{"compound": "Ca₂ZnNSb", "space_group": "P2₁/m", "method": "HSE06", "⟨dNN⟩ for Ca [Å]": 2.429}